r²SCAN+U predicts that CaNpF<sub>6</sub> (Fm-3m) has a 6d orbital population per Np atom (occupied states) of 1.1, a Np 6d-band center vs. VBM (occupied states) of -4.21 eV, a 5f orbital population per Np atom (occupied states) of 3.6, a Np 5f-band center vs. VBM (occupied states) of -0.78 eV, a 2p orbital population per F atom (occupied states) of 5.6 and a F 2p-band center vs. VBM (occupied states) of -3.54 eV.

r2SCAN meta-GGA predicts that Sc<sub>3</sub>IrB<sub>7</sub> (Cmcm) has a ħω_p (intraband, unscreened) of 2.49 eV, a smallest eigenvalue of the unscreened plasma frequency tensor of 2.12 eV, a lowest plasmon energy of 20.33 eV, an opaque-surface solar absorptance α<sub>sol</sub> of 53 %, a luminous transmittance T<sub>lum</sub> for a 10 nm thin film of 30 % and a hyperbolic bandwidth of 0.00 eV.

r2SCAN meta-GGA gives FePt2Au (R-3m) a CIE L* of 84, a CIELAB a* of 2, a CIELAB b* of 7 and a C*<sub>ab</sub> of 8.

r2SCAN meta-GGA predicts that CaAu<sub>2</sub>In<sub>2</sub> (Pnma) has a PDOS(E<sub>F</sub>) of calcium 3d orbitals per eV per atom of Ca of 0.32, a PDOS(E<sub>F</sub>) of gold 5d orbitals per eV per atom of Au of 0.074, a PDOS(E<sub>F</sub>) of indium 5s orbitals per eV per atom of In of 0.059 and a PDOS(E<sub>F</sub>) of indium 5p orbitals per eV per atom of In of 0.47.

HSE06 hybrid DFT predicts that Tl<sub>2</sub>ZnGeCl<sub>6</sub> (R-3) has a theoretical E<sub>gap</sub> of 2.90 eV.

r2SCAN meta-GGA predicts that Sr<sub>2</sub>Pd<sub>2</sub>Cu (Immm) has a volume of 23.1 Å³/atom.

r2SCAN meta-GGA gives Y<sub>2</sub>Au<sub>12</sub>Si<sub>7</sub> (P-3) a ρλ figure of merit along the worst transport axis of 33.5 ×10⁻¹⁶ Ω m².

HSE06 hybrid DFT gives UNi<sub>2</sub>P<sub>2</sub> (I4/mmm) a theoretical E<sub>gap</sub> of 0.00 eV.

r2SCAN meta-GGA predicts that Y<sub>2</sub>RuPd (P4/mmm) has a principal component of the electric field gradient at the yttrium site of 1.41 ×10²¹ V/m², an EFG asymmetry parameter η at the Y site of 0.00, a principal component of the electric field gradient at the ruthenium site of 4.17 ×10²¹ V/m², an EFG asymmetry parameter η at the Ru site of 0.00, an absolute value of eQV_zz/h at the ruthenium nucleus of 46.4 MHz and a highest Ru NQR frequency of 13.9 MHz.

r2SCAN meta-GGA gives VFe4Sn (F-43m) a principal component of the electric field gradient at the vanadium site of 0.00 ×10²¹ V/m², a principal component of the electric field gradient at the iron site of -11.7 ×10²¹ V/m², an EFG asymmetry parameter η at the Fe site of 0.00 and a principal component of the electric field gradient at the tin site of 0.00 ×10²¹ V/m².

r²SCAN shifted to the HSE06 gap gives CaPdO<sub>3</sub> (Imma) a theoretical absorption onset relative to the band gap of 0.61 eV, an absorption threshold for vertical transitions at α = 10 μm⁻¹ of 2.11 eV, a direct contribution to the absorption coefficient at 589 nm of 9.8 per μm and an ideal solar cell efficiency for a 0.5 μm thick absorber with direct absorption only of 16.1 %.

r²SCAN+rVV10 predicts that C<sub>9</sub>H<sub>11</sub>NO<sub>3</sub>S (P2<sub>1</sub>/m) has a splitting of the top two valence bands of 0.00 eV.